The La_Hf-Zr_Hf complex in monoclinic hafnium dioxide in P2_1/c, No. 14 was studied in HSE06 (remark: the host may rearrange around La_Hf(+2)), where its complex binding energy (La_Hf[+2] + Zr_Hf[0] ⇌ (La_Hf–Zr_Hf)[+2], energy cost of separating the pair) equals -0.02 eV.
Al on Si's site next to Mg on Si's site in alpha-quartz SiO2 in P3221 was studied in r2SCAN (remark: the host may rearrange around Al_Si–Mg_Si(+2); the host may rearrange around Mg_Si(+1); a lower state of Mg_Si(+1) may be missing), where its complex binding energy (Al_Si[+1] + Mg_Si[+1] ⇌ (Al_Si–Mg_Si)[+2], energy cost of separating the pair) equals 1.05 eV.
The Ta_Zr-Vac_Zr complex in monoclinic zirconium oxide was studied in r2SCAN (remark: the host may rearrange around Ta_Zr–v_Zr(0); the host may rearrange around v_Zr(-1); v_Zr can rearrange into a lower defect), where its complex binding energy (Ta_Zr[+1] + Vac_Zr[-1] ⇌ (Ta_Zr–Vac_Zr)[0], energy cost of separating the pair) equals 0.41 eV.